Simulation summary

rhombohedral La2IrZn16 (R3m, rhombohedral)
functional: r2SCAN meta-GGA
formation energy: -0.32 eV per atom